| formula | symmetry | functional | number of electrons in occupied 4d states per Zr atom | number of electrons in occupied 4d states per Nb atom | E_F-referenced center of mass of the occupied Nb 4d partial DOS [eV] | number of electrons in occupied 2p states per C atom | E_F-referenced center of mass of the occupied C 2p partial DOS [eV] | number of electrons in occupied 4s states per As atom |
|---|---|---|---|---|---|---|---|---|
| Zr2Nb4C3As3 | C2/c | r2SCAN meta-GGA | 3.0 | 4.1 | -3.40 | 3.2 | -4.12 | 1.5 |